With HSE, we obtain for a pair made of Al-site Ti and N-site C in wurtzite AlN (space group P6₃mc) (charge +1, spin 1/2, about C3v symmetry, nucleus: Al with 4 N at 1.89 to 1.90 Å, 2.97 Å from the atom with the most spin) (remark: the isotropic part lacks core polarization) an a_iso(²⁷Al) of 9.06 MHz and a ²⁷Al dipolar hyperfine coupling b (A_∥ = a_iso + 2b) of 0.40 MHz.